Calculated properties

formula & system & functional & remark & result \\
\hline
a-InGaZnO (In:Ga:Zn = 10:1:1) & In atom (bonded to 6 O; 3.50 Å from the defect) at an O vacancy holding two H (charge +2; as one H on metal and a hydroxyl; the missing O was bonded to 2 Ga and 1 Zn; nearest metals Ga at 1.8 Å, Zn at 1.9 Å, Ga at 2.8 Å, Ga at 3.2 Å and In at 3.5 Å) & LAK on r²SCAN geometries & such values missed their lab check, which had only other elements; a learned potential made the glass & quadrupole coupling constant C_Q of ¹¹⁵In 257 MHz \\
reaction Ru(C2H5)Cp(CO)2* → RuCp(CO)2* + C2H5* on Ru(10-15) precovered with 8.9 NH per nm² & 1.69 nm² cell & rev-vdW-DF2 & this method missed its lab check on clean surfaces' barriers & transition-state energy relative to the adsorbed reactant 1.64 eV; apparent activation energy relative to the gas-phase reactant 0.01 eV \\
monoclinic cobalt monogermanide & - & r²SCAN + Boltzmann transport & this method missed its lab check & xx component of the phonon-limited resistivity tensor at T = 673 K, a direction 121 μΩ·cm; electron–phonon-limited resistivity ρ$_{yy}$(673 K) along b 15.0 μΩ·cm; phonon-limited ρ$_{zz}$ at T = 673 K 89.1 μΩ·cm; ρ$_{xz}$ at 673 K (phonon-limited) 2.69 μΩ·cm; directionally averaged electron-phonon resistivity at 673 K 34.9 μΩ·cm \\
nitrided SiO2 on the polar faces of 4H-SiC & C atom (bonded to 1 H at 1.09 Å and 3 Si at 1.99 to 2.02 Å; 2.9 Å from the defect's centre; 0.9 Å into the amorphous SiO2 from the interface at the Si face (0001) of 4H-SiC) at interstitial H (charge -1; 0.7 Å into the amorphous SiO2 from the interface at the Si face (0001) of 4H-SiC) in a stack & r²SCAN ΔSCF on HSE06 geometries & atoms' shifts narrowly missed their lab check; one small model of the interface & C 1s BE shift vs. the same atom without the defect -1.19 eV \\
a-InGaZnO (In:Ga:Zn = 2:1:2) & O atom (bonded to 3 In and 1 Zn; 2.92 Å from the defect) at an O vacancy (charge 0; the missing O was bonded to 2 In and 1 Zn; nearest metals In at 1.7 Å, In at 1.9 Å, Zn at 2.0 Å, Zn at 2.9 Å and Ga at 3.6 Å) & r2SCAN & such values missed their lab check; a learned potential made the glass & nuclear quadrupole coupling constant C_Q of ¹⁷O -1.30 MHz; asymmetry η$_Q$ of the quadrupole coupling tensor 0.68 \\
the reactant complex of the gas-phase protolysis Pt(CH3O)F5 + CH3OH → Pt(CH3O)2F4 + HF & triplet & PW6B95-D3(BJ)//ωB97X-D3(BJ) & not checked against measurements; a species has a lower, rearranged form; strong spin-orbit coupling is left out & enthalpy change from the free reactants at 298 K -105.6 kJ mol⁻¹ \\
a-Si:H (10% H, H$_{12}$Si$_{108}$ cell) & reaction Si-Si + CH3OH → Si-OCH3 + H-Si of one molecule with one Si-Si bond, at one 2.43 Å bond picked for a low product, with the attacked Si bonded to 4 Si, and the leaving Si to 4 Si at angles of 62°, 91° and 119° to the bond & PBE0-D3(BJ) on r²SCAN+rVV10 geometries & a learned potential made the glass; a higher saddle may lie on the way & theoretical HOMO–LUMO gap of the transition-state cell at Γ 1.90 eV \\
rhombohedral barium titanate & Mo at the Ti position ($\mathrm{Mo_{Ti}}$) & r²SCAN with HSE06 band edges & less sure for a partly filled d or f shell; a charge may not be stable; the host's gap is unsure & (2+/+) double donor level above the valence band 2.71 eV; (2+/+) double donor level below the conduction band 1.25 eV; (+/0) donor level above the valence band 2.89 eV; (+/0) donor level below the conduction band 1.07 eV; (0/−) acceptor level above the valence band 2.95 eV; (0/−) acceptor level below the conduction band 1.01 eV \\
formation of BF(OH)(OOH) and Si(OH)$_4$ from Si(OH)$_3$(OBF(OH)) and H$_2$O$_2$ in aqueous solution & undissociated molecules at 1 mol/L in pure water, no explicit solvent & DLPNO-CCSD(T)/CBS//B3LYP-D4 plus ωB97M-V/SMD solvation & checked against only a few measurements & Δ$_r$G(25 °C) 10.3 kJ mol⁻¹ \\
amorphous Ga-Zn oxide (Ga:Zn = 2:1) & Ga atom (bonded to 5 O; to 4 O without the defect; 3.95 Å from the defect) at an O vacancy (charge +2; the missing O was bonded to 2 Ga and 1 Zn; nearest metals Zn at 2.2 Å, Ga at 2.9 Å, Ga at 3.4 Å, Ga at 3.4 Å and Zn at 3.4 Å) & r2SCAN & not checked against measurements; a learned potential made the glass; includes a lasting rearrangement of the glass; without the cell's charged background, about 0.2 eV higher per unit of positive charge; with the core hole its sign may differ & initial-state chemical shift of the Ga 1s binding energy from its mean in the defect-free film -0.20 eV; initial-state Ga 1s core-level shift (CLS) from the same atom's binding energy in the pristine structure -0.10 eV \\
bare (110)-oriented molybdenum surface & Si atom (bonded to 2 Cl, and to 3 Mo of the surface) of intact adsorbed SiCl2, coverage 0.89 per nm² & r²SCAN ΔSCF on r²SCAN+rVV10 geometries & its lab check passed, but had no case like this; at best metastable, as a reacted form is lower & Si 2p3/2 BE (vs. E$_F$, one-point calibration to experiment) 100.04 eV \\
bare hexagonal La2O3(0001) & recoil ejection of O from the surface, kick along the outward normal to the O atom, which has 3 O-La bonds to the surface and is outermost, 1.20 nm² cell at 0 K, one trajectory after a recoil of 10.56 eV & r²SCAN molecular dynamics & - & normal translational energy E$_n$ of O at time 4.83 fs 9.86 eV; normal translational energy E$_n$ of O at time 9.97 fs 7.97 eV; normal translational energy E$_n$ of O at time 14.81 fs 6.04 eV; normal translational energy E$_n$ of O at time 21.71 fs 4.03 eV; normal translational energy E$_n$ of O at time 30.02 fs 3.00 eV; normal translational energy E$_n$ of O at time 37.79 fs 2.49 eV \\
slab model of the orthorhombic Pca21 Hf$_{0.5}$Zr$_{0.5}$O$_2$ (001) surface (free-standing, 6 cation layers) & polar axis c, Hf and Zr in alternate planes, 1×2 cell, with 2 × (OH⁻ added on the positive face and H⁺ added on the negative face), doped with 2 Nd for Hf and 1 O vacancy per 53 Å² cell, dopants in the middle layers & PBEsol on r²SCAN+rVV10 geometries & not checked against measurements; the doped film is only metastable; includes a rearrangement of a face & Nd doping energy relative to hexagonal Nd$_2$O$_3$ as reactant and monoclinic HfO$_2$ as product -0.069 eV per Nd \\
amorphous Ga-Zn oxide (Ga:Zn = 1:1) & O atom (bonded to 1 Ga and 3 Zn; 2.92 Å from the defect) at interstitial H (charge -1; as a hydroxyl; nearest metals Zn at 2.2 Å, Zn at 2.5 Å, Ga at 2.7 Å, Ga at 2.8 Å and Ga at 3.0 Å) & HSE06 on r²SCAN geometries & such values missed their lab check; a learned potential made the glass; metals trap two of the electrons & nuclear quadrupole coupling constant C_Q of ¹⁷O 2.97 MHz \\
a-SiO$_2$ surface at a coverage of 4.1 OH/nm² & band of the Hf-O stretch of OH bonded to Hf (one mode per cell) at the reacting site after the step (O)2HfCl2* + H2O → (O)2HfCl(OH)* + HCl (earlier: HfCl4 binds at O-H and loses Cl as HCl, then the grafted group loses Cl as HCl to another O-H), 1.5 nm² cell & HSE06-D3(BJ) & not checked against measurements; one small patch, and a learned potential made the glass; the product may have lower forms; less sure, as it couples to atoms that were held & integrated IR absorption intensity per cell, polarised along the surface normal 140 km/mol \\
TiSi$_2$(C54)(001), rearranged from the bare surface, at 15.3 adsorbed S per nm² & reaction S(g) → S(surface), 1.57 nm² cell & RPBE//r²SCAN+rVV10 & not checked against measurements; a rebuilt layer, which a real surface needn't reach & integral reaction energy at this coverage, averaged from zero coverage -3.90 eV \\